Computed values

formula, space group, functional, remark, enthalpy of formation [eV/atom]
Cd₂PdCuP₂, #187, hybrid DFT (HSE06), -, -0.09
RbRhTe₂, #160, DFT (PBEsol), doubtful: two programs disagree under PBEsol, -0.57